DFT results

* nickel(II) selenide (F$\bar{4}$3m): SevenNet-0 (machine-learned potential) (remark: doubtful: it includes the strain energy of another functional's geometry) ΔE (vs. P4/nmm phase) -63.41 meV per atom
* Ag1 Zr1 (R$\bar{3}$m): TPSS (remark: doubtful: it includes the strain energy of another functional's geometry) ΔE (vs. P4/nmm phase) 234.1 meV per atom
* FeSe (P63mc): DFT (LDA) (remark: doubtful: it includes the strain energy of another functional's geometry) ΔE (vs. P4/nmm phase) 356.5 meV per atom
* bismuth oxide fluoride (R$\bar{3}$m): DFT (LDA) ΔE (vs. P4/nmm phase) 11.80 meV per atom
* InBi (R-3m): DFT-PBE (remark: doubtful: it includes the strain energy of another functional's geometry) ΔE (vs. P4/nmm phase) 71.73 meV per atom
* cubic yttrium oxyfluoride (F$\bar{4}$3m): WC (remark: doubtful: it includes the strain energy of another functional's geometry) ΔE (vs. P4/nmm phase) 36.70 meV per atom
* tungsten trisulphide (P6/mmm): SevenNet-l3i5 (machine-learned potential) (remark: doubtful: it includes the strain energy of another functional's geometry) ΔE (vs. P4/nmm phase) 25.17 meV per atom